{"compound": "a-InGaZnO (In:Ga:Zn = 1:4:1)", "system": "O atom (bonded to 3 Ga; 3.70 Å from the defect) at an O vacancy holding two H (charge +2; as one H on metal and a hydroxyl; the missing O was bonded to 2 Ga and 1 Zn; nearest metals Ga at 1.9 Å, Ga at 2.2 Å, Zn at 2.6 Å, Ga at 3.0 Å and Ga at 3.6 Å)", "method": "LAK on r²SCAN geometries", "remark": "such values missed their lab check; a learned potential made the glass", "C_Q (e²qQ/h) of ¹⁷O [MHz]": 5.02}